Simulation summary

Gd–Ge co-doped polar o-phase Hf0.5Zr0.5O2 (Pca2_1) with Gd on 6.25% and Ge on 3.12% of cation sites, compensated by vacancies on 1.56% of O sites, at zero stress, single quasirandom Zr15Hf14Gd2GeO63 supercell without domain walls, tensor axes: 1 long axis, 3 along P (P = 0 in fluorite) by r2SCAN+rVV10 (remark: not checked against measurements) => d31 -2.1 pm/V, d32 -2.4 pm/V, d15 1.0 pm/V, d24 11.7 pm/V
wurtzite Zn0.67Mg0.33O doped with Sc (8.33% of cation sites), charge-compensated by cation vacancies (4.17% of cation sites), 0 GPa, Zn26Mg16Sc4O48 quasirandom supercell, single configuration, one polar domain by HSE06 (remark: the same calculation in r2SCAN+rVV10 missed its lab check; uncertain, as one strain is very soft) => d31 -11.1 pm/V, d15 -6.5 pm/V